Sn3ZnO4 [Pmm2], sheet, 2 layers / r2SCAN (remark: doubtful) / conduction band minimum below the vacuum level 3.62 eV